DFT results

[DFT-PBEsol] ordered Sc0.5In0.5N [Cm], -2.4% uniaxial strain along [100]: lattice constant a = 13.76 Å, b = 3.258 Å, lattice constant c = 6.485 Å, density = 6.606 g/cm3, avg. NN distance r_NN = 2.207 Å, shortest center-to-vertex distance in the In coordination polyhedron = 2.221 Å